Formula	Symmetry	Case	Method	Remark	Result
wurtzite AlN	P63mc	O on N's site next to a vacancy of N, charge +1, spin 1/2, about Cs symmetry, nucleus: O with 4 Al at 1.90 to 1.99 Å, part of the defect, 1.99 Å from the atom with the most spin	r²SCAN on HSE06 geometries	-	nuclear quadrupole coupling constant of ¹⁷O 0.75 MHz; Voronoi spin population of the atom 0.071 electrons
(010) 180° DW in polar Pca21-phase ZrO2	-	with the tetragonal pattern reversed and the polar layers shifted by half a cell, at -3% biaxial strain across the polar axis	r²SCAN	not checked against measurements	wall energy 250.6 mJ/m²; barrier for the whole wall to move one step, with oxygen staying in its cation tetrahedron 200.6 mJ/m²; ΔP across the wall (O staying in its cation tetrahedron) 125.6 μC cm⁻²